Calculated properties

Q: What does HSE06 give for an interstitial B atom in monoclinic hafnium(IV) oxide (#14) (charge +2, spin 1/2, about C1 symmetry, nucleus: B with 3 O at 1.44 to 1.48 Å and 3 Hf at 2.60 to 2.71 Å, part of the defect and with the most spin) (remark: this charge is never the stable one; in a test radical the isotropic part was over 25% off the all-electron value)?
A: The isotropic component of the boron-11 hyperfine interaction is 289 MHz and the dipolar hyperfine coupling T of ¹¹B (A∥ = a_iso + 2T) is 29.8 MHz.

Task: estimate the HSE06 result for a vacancy on the N sublattice next to a vacancy on the B sublattice in cubic boron nitride (charge -1, spin 1/2, about Cs symmetry, nucleus: B with 4 N at 1.47 to 1.59 Å, 3.05 Å from the atom with the most spin, mean of 2 alike) (remark: in a test radical the isotropic part was over 25% off the all-electron value).
Answer: isotropic component of the boron-11 hyperfine interaction -3.69 MHz and dipolar hyperfine coupling T of ¹¹B (A∥ = a_iso + 2T) 0.76 MHz

Q: What does PBEsol on HSE06 geometries give for interstitial B in alpha-quartz SiO2 (P3221) (charge +2, spin 1/2, about C1 symmetry, nucleus: B with 3 O at 1.48 to 1.54 Å and 1 Si at 2.33 Å, part of the defect and with the most spin) (remark: this charge is never the stable one)?
A: The isotropic component of the boron-11 hyperfine interaction is 618 MHz, the dipolar hyperfine coupling T of ¹¹B (A∥ = a_iso + 2T) is 39.2 MHz, the ¹¹B quadrupolar coupling constant C_Q is -1.71 MHz and the local spin population from Voronoi analysis is 0.697 electrons.

Task: estimate the HSE06 result for a B-on-C substitution in 4H-carborundum (4H polytype, charge +1, spin 1, on the quasi-cubic site of C, about Cs symmetry, nucleus: B with 4 Si at 1.93 to 2.01 Å, part of the defect and with the most spin) (remark: the ground state is unsure; in a test radical the isotropic part was over 25% off the all-electron value).
Answer: isotropic component of the boron-11 hyperfine interaction 5.36 MHz and dipolar hyperfine coupling T of ¹¹B (A∥ = a_iso + 2T) -10.6 MHz

Task: estimate the HSE06 result for a vacancy on the N sublattice next to a B-on-Si substitution in beta-trisilicon tetranitride (charge +1, spin 1/2, on the N site with 3 Si at a mean 1.73 Å, about Cs symmetry, nucleus: B with 3 N at 1.47 to 1.50 Å, part of the defect, 3.67 Å from the atom with the most spin) (remark: this charge is never the stable one; in a test radical the isotropic part was over 25% off the all-electron value).
Answer: isotropic component of the boron-11 hyperfine interaction -0.02 MHz and dipolar hyperfine coupling T of ¹¹B (A∥ = a_iso + 2T) 0.61 MHz

Q: What does r2SCAN on HSE06 geometries give for B on Si's site next to interstitial Cr in diamond cubic Si (Fd-3m) (charge 0, spin 5/2, about C3v symmetry, nucleus: B with 4 Si at 2.07 to 2.17 Å and 1 Cr at 2.25 Å, part of the defect, 2.25 Å from the atom with the most spin) (remark: in a test radical the isotropic part was over 25% off the all-electron value)?
A: The isotropic component of the boron-11 hyperfine interaction is -4.58 MHz and the dipolar hyperfine coupling T of ¹¹B (A∥ = a_iso + 2T) is 0.73 MHz.

Q: What does DD-PBE0 on HSE06 geometries give for a lattice vacancy next to a substitutional B dopant in cubic diamond (carbon) (charge 0, spin 1/2, about Cs symmetry, nucleus: B with 3 C at 1.55 Å, part of the defect, 2.69 Å from the atom with the most spin) (remark: may be spin-contaminated)?
A: The isotropic component of the boron-11 hyperfine interaction is -3.73 MHz, the dipolar hyperfine coupling T of ¹¹B (A∥ = a_iso + 2T) is -0.71 MHz, the ¹¹B quadrupolar coupling constant C_Q is 5.02 MHz and the local spin population from Voronoi analysis is -0.011 electrons.

Task: estimate the PBEsol on HSE06 geometries result for a vacancy on the Si sublattice next to a B-on-Si substitution in zinc-blende SiGe (#216) (an ordered alloy, charge 0, spin 1/2, about Cs symmetry, nucleus: B with 4 Ge at 2.07 to 2.18 Å, part of the defect, 6.01 Å from the atom with the most spin).
Answer: isotropic component of the boron-11 hyperfine interaction 0.69 MHz, dipolar hyperfine coupling T of ¹¹B (A∥ = a_iso + 2T) 0.63 MHz, ¹¹B quadrupolar coupling constant C_Q 0.48 MHz and local spin population from Voronoi analysis 0.007 electrons

Q: What does PBEsol on HSE06 geometries give for a lattice vacancy next to a substitutional B dopant in diamond-cubic germanium (#227) (at the measured lattice, charge 0, spin 1/2, about Cs symmetry, nucleus: B with 3 Ge at 2.08 Å, part of the defect, 4.39 Å from the atom with the most spin) (remark: sensitive to the k-mesh)?
A: The isotropic component of the boron-11 hyperfine interaction is 4.53 MHz, the dipolar hyperfine coupling T of ¹¹B (A∥ = a_iso + 2T) is 1.10 MHz, the ¹¹B quadrupolar coupling constant C_Q is 2.74 MHz and the local spin population from Voronoi analysis is 0.021 electrons.

Q: What does DD-PBE0 on HSE06 geometries give for an interstitial H atom next to a B-on-Si substitution in disilicon dinitride oxide (#36) (charge -1, spin 1/2, about C1 symmetry, nucleus: B with 1 O at 1.48 Å and 3 N at 1.59 to 1.61 Å, part of the defect, 2.97 Å from the atom with the most spin) (remark: this charge is never the stable one)?
A: The isotropic component of the boron-11 hyperfine interaction is -0.46 MHz, the dipolar hyperfine coupling T of ¹¹B (A∥ = a_iso + 2T) is 0.86 MHz, the ¹¹B quadrupolar coupling constant C_Q is 0.25 MHz and the local spin population from Voronoi analysis is 0.000 electrons.

Q: What does HSE06 give for a vacancy on the Ga sublattice next to a B-on-Ga substitution in hexagonal gallium mononitride (charge 0, spin 3/2, about C1 symmetry, nucleus: B with 4 N at 1.60 to 1.66 Å, part of the defect, 1.6 Å from the atom with the most spin) (remark: in a test radical the isotropic part was over 25% off the all-electron value)?
A: The isotropic component of the boron-11 hyperfine interaction is -7.58 MHz and the dipolar hyperfine coupling T of ¹¹B (A∥ = a_iso + 2T) is 0.95 MHz.

Task: estimate the DD-PBE0 on HSE06 geometries result for a B-on-Al substitution in wurtzite aluminium nitride (charge +1, spin 1/2, about Cs symmetry, nucleus: B with 3 N at 1.53 Å, part of the defect, 2.7 Å from the atom with the most spin).
Answer: isotropic component of the boron-11 hyperfine interaction -0.27 MHz, dipolar hyperfine coupling T of ¹¹B (A∥ = a_iso + 2T) 0.74 MHz, ¹¹B quadrupolar coupling constant C_Q 3.72 MHz and local spin population from Voronoi analysis 0.001 electrons